Task: estimate the r2SCAN result for Zr3NiSi3 [C2/m].
Answer: states at the Fermi level per eV per atom of its element (Zr 4d) 0.70, states at the Fermi level per eV per atom of its element (Ni 3d) 0.45 and states at the Fermi level per eV per atom of its element (Si 3p) 0.10

Q: What does r2SCAN give for Y2Co3Si [P63/mmc]?
A: The states at the Fermi level per eV per atom of its element (Y 4d) is 0.48, the states at the Fermi level per eV per atom of its element (Co 3d) is 0.48 and the states at the Fermi level per eV per atom of its element (Si 3p) is 0.22.

Q: What does r2SCAN give for SrMg2Sn2 [P4/nmm]?
A: The states at the Fermi level per eV per atom of its element (Sr 4d) is 0.14, the states at the Fermi level per eV per atom of its element (Sn 5s) is 0.034 and the states at the Fermi level per eV per atom of its element (Sn 5p) is 0.28.

Q: What does r2SCAN give for W2CoP3 [C2/m]?
A: The states at the Fermi level per eV per atom of its element (W 5d) is 0.61, the states at the Fermi level per eV per atom of its element (Co 3d) is 0.72 and the states at the Fermi level per eV per atom of its element (P 3p) is 0.14.

Q: What does r2SCAN give for La5ScZn6 [Immm]?
A: The states at the Fermi level per eV per atom of its element (La 5d) is 1.59, the states at the Fermi level per eV per atom of its element (La 4f) is 0.16, the states at the Fermi level per eV per atom of its element (Sc 3d) is 1.51 and the states at the Fermi level per eV per atom of its element (Zn 3d) is 0.021.

Q: What does r2SCAN give for NbIr4Al5 [P4/mmm]?
A: The states at the Fermi level per eV per atom of its element (Nb 4d) is 0.64, the states at the Fermi level per eV per atom of its element (Ir 5d) is 0.19 and the states at the Fermi level per eV per atom of its element (Al 3p) is 0.072.

Q: What does r2SCAN give for TaNi2Ru [I4/mmm]?
A: The states at the Fermi level per eV per atom of its element (Ta 5d) is 0.20, the states at the Fermi level per eV per atom of its element (Ni 3d) is 0.36 and the states at the Fermi level per eV per atom of its element (Ru 4d) is 0.54.

Q: What does r2SCAN give for DySnGe [Cmcm]?
A: The states at the Fermi level per eV per atom of its element (Dy 5d) is 0.50, the states at the Fermi level per eV per atom of its element (Sn 5s) is 0.034, the states at the Fermi level per eV per atom of its element (Sn 5p) is 0.38, the states at the Fermi level per eV per atom of its element (Ge 4s) is 0.022 and the states at the Fermi level per eV per atom of its element (Ge 4p) is 0.22.

Task: estimate the r2SCAN result for SrAu9Bi2 [R-3m].
Answer: states at the Fermi level per eV per atom of its element (Sr 4d) 0.41, states at the Fermi level per eV per atom of its element (Au 5d) 0.085, states at the Fermi level per eV per atom of its element (Bi 6s) 0.032 and states at the Fermi level per eV per atom of its element (Bi 6p) 0.66

Q: What does r2SCAN give for Y3IrAl3Sn2 [P-62m]?
A: The states at the Fermi level per eV per atom of its element (Y 4d) is 0.42, the states at the Fermi level per eV per atom of its element (Ir 5d) is 0.19, the states at the Fermi level per eV per atom of its element (Al 3p) is 0.12, the states at the Fermi level per eV per atom of its element (Sn 5s) is 0.007 and the states at the Fermi level per eV per atom of its element (Sn 5p) is 0.079.

Task: estimate the r2SCAN result for RhO (rhodium monoxide) [P42/mmc].
Answer: states at the Fermi level per eV per atom of its element (Rh 4d) 0.92 and states at the Fermi level per eV per atom of its element (O 2p) 0.21

Task: estimate the r2SCAN result for PtCu9Au2 [P4/mmm].
Answer: states at the Fermi level per eV per atom of its element (Pt 5d) 0.19, states at the Fermi level per eV per atom of its element (Cu 3d) 0.077 and states at the Fermi level per eV per atom of its element (Au 5d) 0.052

Q: What does r2SCAN give for La12Pd5In [Immm]?
A: The states at the Fermi level per eV per atom of its element (La 5d) is 0.99, the states at the Fermi level per eV per atom of its element (La 4f) is 0.10, the states at the Fermi level per eV per atom of its element (Pd 4d) is 0.11, the states at the Fermi level per eV per atom of its element (In 5s) is 0.024 and the states at the Fermi level per eV per atom of its element (In 5p) is 0.44.

Q: What does r2SCAN give for Y2NiSn3 [Cm]?
A: The states at the Fermi level per eV per atom of its element (Y 4d) is 0.96, the states at the Fermi level per eV per atom of its element (Ni 3d) is 0.57, the states at the Fermi level per eV per atom of its element (Sn 5s) is 0.046 and the states at the Fermi level per eV per atom of its element (Sn 5p) is 0.35.

Q: What does r2SCAN give for Sc3TiNi4 [P4/mmm]?
A: The states at the Fermi level per eV per atom of its element (Sc 3d) is 0.53, the states at the Fermi level per eV per atom of its element (Ti 3d) is 0.77 and the states at the Fermi level per eV per atom of its element (Ni 3d) is 0.41.

Q: What does r2SCAN give for RuRh2 [I4/mmm]?
A: The states at the Fermi level per eV per atom of its element (Ru 4d) is 1.00 and the states at the Fermi level per eV per atom of its element (Rh 4d) is 0.80.

Task: estimate the r2SCAN result for Nb2Mn3Pt4 [C2/m].
Answer: states at the Fermi level per eV per atom of its element (Nb 4d) 0.83, states at the Fermi level per eV per atom of its element (Mn 3d) 0.42 and states at the Fermi level per eV per atom of its element (Pt 5d) 0.27

Task: estimate the r2SCAN result for Sc3Co7Ga2 [R-3m].
Answer: states at the Fermi level per eV per atom of its element (Sc 3d) 0.42, states at the Fermi level per eV per atom of its element (Co 3d) 0.85, states at the Fermi level per eV per atom of its element (Ga 4s) 0.034 and states at the Fermi level per eV per atom of its element (Ga 4p) 0.20

Q: What does r2SCAN+rVV10 give for LaTiTe3 [C2/m]?
A: The states at the Fermi level per eV per atom of its element (La 5d) is 0.12, the states at the Fermi level per eV per atom of its element (La 4f) is 0.020, the states at the Fermi level per eV per atom of its element (Ti 3d) is 0.74, the states at the Fermi level per eV per atom of its element (Te 5s) is 0.002 and the states at the Fermi level per eV per atom of its element (Te 5p) is 0.070.

Q: What does r2SCAN give for La6Au5In [Immm]?
A: The states at the Fermi level per eV per atom of its element (La 5d) is 0.94, the states at the Fermi level per eV per atom of its element (La 4f) is 0.12, the states at the Fermi level per eV per atom of its element (Au 5d) is 0.082, the states at the Fermi level per eV per atom of its element (In 5s) is 0.048 and the states at the Fermi level per eV per atom of its element (In 5p) is 0.41.

Task: estimate the r2SCAN result for YSc4As5 [Immm].
Answer: states at the Fermi level per eV per atom of its element (Y 4d) 0.12, states at the Fermi level per eV per atom of its element (Sc 3d) 0.12, states at the Fermi level per eV per atom of its element (As 4s) 0.00 and states at the Fermi level per eV per atom of its element (As 4p) 0.076

Q: What does r2SCAN give for Cu3Sn [I4/mmm]?
A: The states at the Fermi level per eV per atom of its element (Cu 3d) is 0.071, the states at the Fermi level per eV per atom of its element (Sn 5s) is 0.056 and the states at the Fermi level per eV per atom of its element (Sn 5p) is 0.39.

Q: What does r2SCAN give for TaMoSi [P-62m]?
A: The states at the Fermi level per eV per atom of its element (Ta 5d) is 0.23, the states at the Fermi level per eV per atom of its element (Mo 4d) is 0.56 and the states at the Fermi level per eV per atom of its element (Si 3p) is 0.072.

Q: What does r2SCAN give for YMg4Ir [Pmma]?
A: The states at the Fermi level per eV per atom of its element (Y 4d) is 1.09 and the states at the Fermi level per eV per atom of its element (Ir 5d) is 0.38.

Task: estimate the r2SCAN result for Ta2AuC [R-3m].
Answer: states at the Fermi level per eV per atom of its element (Ta 5d) 0.70, states at the Fermi level per eV per atom of its element (Au 5d) 0.13 and states at the Fermi level per eV per atom of its element (C 2p) 0.10

Q: What does r2SCAN give for Hf6GeAs3P2 [C2/m]?
A: The states at the Fermi level per eV per atom of its element (Hf 5d) is 0.57, the states at the Fermi level per eV per atom of its element (Ge 4s) is 0.007, the states at the Fermi level per eV per atom of its element (Ge 4p) is 0.090, the states at the Fermi level per eV per atom of its element (As 4s) is 0.008, the states at the Fermi level per eV per atom of its element (As 4p) is 0.11 and the states at the Fermi level per eV per atom of its element (P 3p) is 0.062.

Task: estimate the r2SCAN result for Y2Pt4AuSi3 [P-4m2].
Answer: states at the Fermi level per eV per atom of its element (Y 4d) 0.80, states at the Fermi level per eV per atom of its element (Pt 5d) 0.44, states at the Fermi level per eV per atom of its element (Au 5d) 0.15 and states at the Fermi level per eV per atom of its element (Si 3p) 0.49

Q: What does r2SCAN give for Y2Co14Ga3 [R3m]?
A: The states at the Fermi level per eV per atom of its element (Y 4d) is 0.46, the states at the Fermi level per eV per atom of its element (Co 3d) is 0.69, the states at the Fermi level per eV per atom of its element (Ga 4s) is 0.038 and the states at the Fermi level per eV per atom of its element (Ga 4p) is 0.38.

Q: What does r2SCAN give for Sc3Co6P5 [Pmmn]?
A: The states at the Fermi level per eV per atom of its element (Sc 3d) is 0.48, the states at the Fermi level per eV per atom of its element (Co 3d) is 0.69 and the states at the Fermi level per eV per atom of its element (P 3p) is 0.20.

Task: estimate the r2SCAN result for Zr6Co2Zn [Immm].
Answer: states at the Fermi level per eV per atom of its element (Zr 4d) 1.08, states at the Fermi level per eV per atom of its element (Co 3d) 0.58 and states at the Fermi level per eV per atom of its element (Zn 3d) 0.022

Task: estimate the r2SCAN result for Ni4SnSe8 [F-43m].
Answer: states at the Fermi level per eV per atom of its element (Ni 3d) 0.51, states at the Fermi level per eV per atom of its element (Sn 5s) 0.088, states at the Fermi level per eV per atom of its element (Sn 5p) 0.15 and states at the Fermi level per eV per atom of its element (Se 4p) 0.47

Q: What does r2SCAN give for CaFeSn3 [I4mm]?
A: The states at the Fermi level per eV per atom of its element (Ca 3d) is 0.29, the states at the Fermi level per eV per atom of its element (Fe 3d) is 0.89, the states at the Fermi level per eV per atom of its element (Sn 5s) is 0.055 and the states at the Fermi level per eV per atom of its element (Sn 5p) is 0.35.